DFT-LDA run on Li3ScBi2 (space group C2/m, No. 12) (remark: doubtful: the average over energy may be far from the value at the Fermi level itself, and can even change the other way) finished: mean density of states in a window of roughly ±0.4 eV centred on E_F = 0.245 states/eV per atom
HSE06 hybrid DFT run on ordered Mg0.125Zn0.875Se0.25Te0.75 (space group P1, No. 1), neutral Se_Te center (site 5 of 6), supercell size: 32 atoms finished: calculated maximum bandgap in the neighbourhood of the Fermi energy = 2.017 eV, calculated HOMO-LUMO energy gap ΔE_HL = 2.017 eV
HSE06 hybrid DFT run on Mg3Hf2TaN6 (100) (space group C2/m, No. 12), 13.3 Å slab finished: mean density of states in a window of roughly ±0.2 eV centred on E_F = 0.110 states/eV per atom
HSE06 hybrid DFT run on Fe2CoPd3 (110) (space group P4/mmm, No. 123), 3.7 Å slab (remark: doubtful: the cells may be in different spin or electronic states, so their differences needn't come from the stated change) finished: mean density of states in a window of roughly ±0.2 eV centred on E_F = 0.329 states/eV per atom, spin polarization near the Fermi level = -34.08 %, maximum local spin moment = 3.542 μ_B
TM run on ordered PtSSe0.8Te0.2 (space group P3m1, No. 156), neutral Pt_Se center (site 3 of 4), supercell size: 45 atoms, reference: pure elements (remark: doubtful: it includes the strain energy of another functional's geometry) finished: E_form = 1.12 eV
r²SCAN+SOC run on magnesium indium selenide (101) (space group I-42m, No. 121), 10.3 Å slab finished: ionization potential = 6.15 eV
r2SCAN meta-GGA run on Ca3MgNb2N6 (space group P1, No. 1) finished: average distance between Mg and its 5 nearest neighbours = 2.319 Å
HSE06 hybrid DFT run on CaPdZnGa (space group R3m, No. 160) finished: calculated band gap E_g = 0.00 eV
r2SCAN meta-GGA run on ScPd2In7 (100) (space group I4/mmm, No. 139), 6.8 Å slab finished: mean density of states in a window of roughly ±0.2 eV centred on E_F = 0.585 states/eV per atom
HSE06+D3(BJ) run on GaS2 (space group P-1) finished: calculated maximum bandgap in the neighbourhood of the Fermi energy = 2.160 eV, calculated HOMO-LUMO energy gap ΔE_HL = 2.160 eV
rev-vdW-DF2 run on MgYPt2P2 (space group P6_3/mmc, No. 194), Lu_Y center, sublattice concentration 1/6 finished: mean density of states in a window of roughly ±0.4 eV centred on E_F = 0.360 states/eV per atom
GGA-PBEsol run on BaCaSn (space group Pnma), (001) surface, 19.1 Å film finished: EA = 2.13 eV
GGA-PBEsol run on Sr3InO (11-20) (space group P6_3/mmc, No. 194), 10.9 Å slab finished: work function Φ = 3.03 eV
HSEsol run on ceria (CeO2), (111) face, 15.6 Å slab finished: calculated band gap E_g = 3.52 eV; vs observed: bulk CeO2 (Fm-3m): band gap = 3.2 eV (approximate value)
r2SCAN meta-GGA run on Rb2AgVSe4 (space group Fddd, No. 70), Hf_V center, sublattice concentration 1/4 finished: lattice parameter along the a axis = 6.067 Å, lattice constant b = 13.94 Å, c = 24.33 Å, avg. dopant–NN distance (4 neighbors) = 2.509 Å, change in average atomic volume = 2.165 %
PBEsol+DMFT run on Pt4CoNi3Ga4 (space group P-1) finished: calculated band gap E_g = 0.00 eV
r2SCAN meta-GGA run on Ba2CuZnO4 (space group P4/mmm, No. 123), Sb_Cu center, sublattice concentration 1/4 finished: mean density of states in a window of roughly ±0.4 eV centred on E_F = 0.267 states/eV per atom
LDA+U run on NiBi2F8, neutral F vacancy (next to 1 Ni) in a sheet, 33-atom cell finished: calculated maximum bandgap in the neighbourhood of the Fermi energy = 1.451 eV, calculated HOMO-LUMO energy gap ΔE_HL = 0.498 eV
N12 run on Ba2LaTaO6 (space group R-3, No. 148), Cs_Ba center, x_Cs = 7.14% finished: cell spin magnetic moment = 0.997 μ_B, maximum local spin moment = 0.034 μ_B
r²SCAN+D3(BJ) run on KCdBiCl6 (space group P312, No. 149), neutral V_Cl center, supercell size: 27 atoms, reference: pure elements finished: E_form = 3.19 eV
DFT-LDA run on Ir4YBiO12 (space group C2/m, No. 12) finished: calculated band gap E_g = 0.00 eV
AM05 run on Sc3CP (110) (space group Cmcm, No. 63), 10.0 Å slab finished: work function Φ = 2.46 eV
BLYP run on zirconia (space group P4_2/nmc, No. 137), Ga_Zr center, sublattice concentration 1/8 finished: cell spin magnetic moment = 1 μ_B, maximum local spin moment = 0.124 μ_B
MACE-MPA-0 (machine-learned potential) run on MgTiAu4 (space group Cmmm, No. 65) finished: enthalpy of formation = -0.47 eV atom⁻¹
HSE06 hybrid DFT run on Hf4Nb2Al3C3 (space group C2/c, No. 15), neutral V_Hf center (site 1 of 2), supercell size: 24 atoms, reference: pure elements (remark: doubtful: it includes the strain energy of another functional's geometry) finished: E_form = 5.32 eV
HSE06 hybrid DFT run on Sr2Au3AgAl4 (space group C222), Ga substituting for Al (site 3 of 3), 1 in 12 finished: substitutional energy = -0.05 eV
EAM (force field) run on Au7Ag5 (space group C2/m) finished: K_0 = 143 GPa
OFR2 run on Mg4LaZn (space group Pmma, No. 51), neutral V_Zn center, supercell size: 24 atoms, reference: pure elements (remark: doubtful: it includes the strain energy of another functional's geometry) finished: E_form = 0.93 eV
r2SCAN meta-GGA run on SrRh2Sn2 (100) (space group I4/mmm, No. 139), 4.4 Å slab finished: γ_surf = 1.09 J m-2
r2SCAN meta-GGA run on TaVAl6 (space group P4/mmm, No. 123), Hf_Ta center, sublattice concentration 1/4 finished: substitutional energy = -0.05 eV
HSE06 hybrid DFT run on CsLiTiF6 (11-20) (space group P312, No. 149), 10.6 Å slab finished: calculated band gap E_g = 4.55 eV
PBEsol+DMFT run on ScNi4Au (space group F-43m, No. 216), neutral V_Sc center, supercell size: 24 atoms finished: largest screened d-shell local moment in the paramagnetic phase = 0.287 μ_B, largest instantaneous d-electron local moment = 1.021 μ_B